First-principles data

HSE12 run on TiS in P-6m2, Cl substituting for S, 1 in 27 finished: density of states within about 0.4 eV of the Fermi energy = 0.133 states/eV per atom
DFT-r2SCAN run on beta-Ti3Au, Mo-on-Au substitution, 1 out of 8 finished: substitutional energy = 1.9 eV
DFT-HSE06 run on AgAlO2 in Pna21, In substituting for Al, 1 in 8 finished: substitutional energy = 4.7 eV
DFT-HSE06 run on Pt5Al(100) in C2/m, slab thickness = 17.2 Å finished: computed E_gap = 0.0 eV